[GGA-PBE] tetragonal FeCl2 (P4_2/mnm), ε_biax = -2.4% in the (001) plane (remark: not the ground state): theoretical bandgap = 0.00 eV
[r²SCAN] tetragonal WGeSi (P4/mmm): theoretical bandgap = 0.00 eV